Task: estimate the transition-state theory on HSE06-D3(BJ)//r2SCAN+rVV10 result for the reaction Si2H6(g) + Cl* → SiH3* + SiH3Cl(g) (exchange with a surface group; the two bonds swap partners) at a surface Si atom that is rebonded to a step on Cl-terminated Si(001)-(2×1) with rebonded SB steps (slab model with a 4.73 nm² lateral cell) (remark: not checked against measurements).
Answer: log10 of the rate of crossing the barrier in s⁻¹ (from the gas at 1 Torr, per free site, 400 °C) -12.7, log10 of the rate of crossing the barrier in s⁻¹ (from the gas at 1 Torr, per free site, 600 °C) -9.3, log10 of the rate of crossing the barrier in s⁻¹ (from the gas at 1 Torr, per free site, 800 °C) -7.2, log10 of the rate of crossing the barrier in s⁻¹ (from the gas at 1 Torr, per free site, 1000 °C) -5.7, log10 of the rate constant of crossing the barrier in s⁻¹ (from the adsorbed state, 400 °C) -4.9 and log10 of the rate constant of crossing the barrier in s⁻¹ (from the adsorbed state, 600 °C) -1.1

Task: estimate the transition-state theory on rev-vdW-DF2//r2SCAN+rVV10 result for the etch step (*N)SnF3 + HF(g) → *NH + SnF4(g) (HF breaking the last Sn-N back bond; once the site has reacted with 2 HF; Sn in place of the reacting Si atom; the site also has a dative bond to *NH; the site also has a dative bond to *NH2) on (0001)-oriented β-Si$_{3}$N$_{4}$ covered by NH$_{2}$ and NH species at respective areal densities of 6.0 and 6.0 per nm² (simulation box with 1.50 nm² in-plane area) (remark: r2SCAN+rVV10 missed its lab check on barriers; the products lie above the transition state).
Answer: log10 of the rate of crossing the barrier in s⁻¹ (from the gas at 1 Torr, per free site, 250 °C) -1.5, log10 of the rate of crossing the barrier in s⁻¹ (from the gas at 1 Torr, per free site, 600 °C) 0.1, log10 of the rate constant of crossing the barrier in s⁻¹ (from the adsorbed state, 25 °C) -5.6, log10 of the rate constant of crossing the barrier in s⁻¹ (from the adsorbed state, 250 °C) 2.1 and log10 of the rate constant of crossing the barrier in s⁻¹ (from the adsorbed state, 600 °C) 6.2

Task: estimate the transition-state theory on rev-vdW-DF2//r2SCAN+rVV10 result for the reaction C2H2(g) → C2H2* (addition to dangling bonds; one C atom bonds to each site) at an atom of a step's edge and a top atom bonded to it (bare C and bare Si) on otherwise H-covered 4H-SiC(0001) with bilayer steps (2.62 nm² cell) (remark: r2SCAN+rVV10 missed its lab check on barriers).
Answer: log10 of the rate of crossing the barrier in s⁻¹ (from the gas at 1 Torr, per free site, 1100 °C) 4.3, log10 of the rate of crossing the barrier in s⁻¹ (from the gas at 1 Torr, per free site, 1350 °C) 4.1 and log10 of the rate of crossing the barrier in s⁻¹ (from the gas at 1 Torr, per free site, 1600 °C) 4.0

Q: What does transition-state theory on RPBE//r2SCAN+rVV10 give for the etch step (*O)3Si(OH) + HF(g) → (*O)2SiF(OH) + *OH (HF breaking the Si-O back bond, with a neighbouring group of the surface as the proton's relay) on amorphous SiO$_{2}$ (4.1 OH/nm²) (reactant-state bonds at one Si centre: r(Si–O) = 1.59/1.61/1.64/1.65 Å, cell area = 1.45 nm²) (remark: r2SCAN+rVV10 missed its lab check on barriers; one patch of a glass that a learned potential made; one site of one small amorphous model; the surface is metastable, as it has a lower form)?
A: The log10 of the rate of crossing the barrier in s⁻¹ (from the gas at 1 Torr, per free site, 250 °C) is -5.7, the log10 of the rate of crossing the barrier in s⁻¹ (from the gas at 1 Torr, per free site, 600 °C) is -2.5, the log10 of the rate constant of crossing the barrier in s⁻¹ (from the adsorbed state, 25 °C) is -8.8, the log10 of the rate constant of crossing the barrier in s⁻¹ (from the adsorbed state, 250 °C) is 0.0 and the log10 of the rate constant of crossing the barrier in s⁻¹ (from the adsorbed state, 600 °C) is 4.6.

Q: What does transition-state theory on rev-vdW-DF2//r2SCAN+rVV10 give for the reaction SiH3CH3(g) → SiH2CH3* + H* (dissociative adsorption; SiH2CH3 goes to the Ge rest atom and H to the Ge adatom) at an adatom and the nearest rest atom (bare Ge and bare Ge) on clean Ge(111)-2×2 adatom surface (slab model with a 1.66 nm² lateral cell) (remark: r2SCAN+rVV10 missed its lab check on barriers; a lower path may exist)?
A: The log10 of the rate of crossing the barrier in s⁻¹ (from the gas at 1 Torr, per free site, 300 °C) is -4.1, the log10 of the rate of crossing the barrier in s⁻¹ (from the gas at 1 Torr, per free site, 400 °C) is -3.3, the log10 of the rate of crossing the barrier in s⁻¹ (from the gas at 1 Torr, per free site, 500 °C) is -2.6, the log10 of the rate constant of crossing the barrier in s⁻¹ (from the adsorbed state, 300 °C) is 3.7, the log10 of the rate constant of crossing the barrier in s⁻¹ (from the adsorbed state, 400 °C) is 4.8 and the log10 of the rate constant of crossing the barrier in s⁻¹ (from the adsorbed state, 500 °C) is 5.6.

Q: What does transition-state theory on r2SCAN+rVV10 give for the etch step CH3F(g) → CH3 (on 1 Pd) + F (on 3 Pd) (CH3F breaking its C-F bond) on bare Pd(111) surface (periodic surface cell, 1.05 nm² in area) (remark: not checked against measurements; r2SCAN+rVV10's magnetism here may be an artefact)?
A: The log10 of the rate of crossing the barrier in s⁻¹ (from the gas at 1 Torr, per free site, 25 °C) is -16.9, the log10 of the rate of crossing the barrier in s⁻¹ (from the gas at 1 Torr, per free site, 250 °C) is -8.1, the log10 of the rate of crossing the barrier in s⁻¹ (from the gas at 1 Torr, per free site, 600 °C) is -3.2, the log10 of the rate constant of crossing the barrier in s⁻¹ (from the adsorbed state, 25 °C) is -12.9, the log10 of the rate constant of crossing the barrier in s⁻¹ (from the adsorbed state, 250 °C) is -1.9 and the log10 of the rate constant of crossing the barrier in s⁻¹ (from the adsorbed state, 600 °C) is 4.0.

Q: What does transition-state theory on rev-vdW-DF2//r2SCAN+rVV10 give for the etch step CF4(g) → CF3 (on 1 O and 1 Sr) + F (on 4 Sr and 1 Ti) (CF4 breaking its C-F bond) on bare SrO-terminated tetragonal SrTiO$_{3}$(001) (periodic surface cell, 1.21 nm² in area) (remark: not checked against measurements)?
A: The log10 of the rate of crossing the barrier in s⁻¹ (from the gas at 1 Torr, per free site, 25 °C) is -18.5, the log10 of the rate of crossing the barrier in s⁻¹ (from the gas at 1 Torr, per free site, 250 °C) is -9.5, the log10 of the rate of crossing the barrier in s⁻¹ (from the gas at 1 Torr, per free site, 600 °C) is -4.5, the log10 of the rate constant of crossing the barrier in s⁻¹ (from the adsorbed state, 25 °C) is -11.2 and the log10 of the rate constant of crossing the barrier in s⁻¹ (from the adsorbed state, 250 °C) is -1.2.

Q: What does transition-state theory on rev-vdW-DF2//r2SCAN+rVV10 give for the reaction GeH4(g) + H* → GeH3* + H2(g) (exchange with a surface group; the molecule's Ge atom gives one of its own H atoms to the leaving group, and takes the surface's) at a surface Si atom on H-terminated Si$_{0.5}$Ge$_{0.5}$(001)-(2×1), pseudomorphically strained to Si (−2.0%) (slab model with a 2.36 nm² lateral cell) (remark: not checked against measurements; a lower path may exist; one random arrangement of the alloy)?
A: The log10 of the rate of crossing the barrier in s⁻¹ (from the gas at 1 Torr, per free site, 400 °C) is -8.2, the log10 of the rate of crossing the barrier in s⁻¹ (from the gas at 1 Torr, per free site, 600 °C) is -5.1, the log10 of the rate of crossing the barrier in s⁻¹ (from the gas at 1 Torr, per free site, 800 °C) is -3.1 and the log10 of the rate of crossing the barrier in s⁻¹ (from the gas at 1 Torr, per free site, 1000 °C) is -1.7.

Q: What does transition-state theory on RPBE//r2SCAN+rVV10 give for the ligand transfer F* + GeCl4 → Cl* + GeFCl3, which hands Cl to a top Hf atom (originally bonded to 6 F) on HfF$_{4}$(100) facet (periodic surface cell, 1.52 nm² in area) (remark: r2SCAN+rVV10 missed its lab check on barriers; the products lie above the transition state)?
A: The log10 of the rate of crossing the barrier in s⁻¹ (from the gas at 1 Torr, per free site, 150 °C) is -16.0, the log10 of the rate of crossing the barrier in s⁻¹ (from the gas at 1 Torr, per free site, 250 °C) is -12.9 and the log10 of the rate of crossing the barrier in s⁻¹ (from the gas at 1 Torr, per free site, 350 °C) is -10.8.

Q: What does transition-state theory on r2SCAN+rVV10 give for the ligand transfer F* + HBr → Br* + HF, which hands Br to the added Al atom (originally bonded to 5 F) on α-AlF$_{3}$(01$\bar{1}$2) decorated with a single added AlF$_{3}$ unit (periodic surface cell, 1.92 nm² in area) (remark: this method missed its lab check on barriers; the barrier may be largely the molecule's release from another site)?
A: The log10 of the rate of crossing the barrier in s⁻¹ (from the gas at 1 Torr, per free site, 250 °C) is -3.2, the log10 of the rate of crossing the barrier in s⁻¹ (from the gas at 1 Torr, per free site, 350 °C) is -2.2, the log10 of the rate constant of crossing the barrier in s⁻¹ (from the adsorbed state, 150 °C) is -5.2, the log10 of the rate constant of crossing the barrier in s⁻¹ (from the adsorbed state, 250 °C) is -1.7 and the log10 of the rate constant of crossing the barrier in s⁻¹ (from the adsorbed state, 350 °C) is 0.8.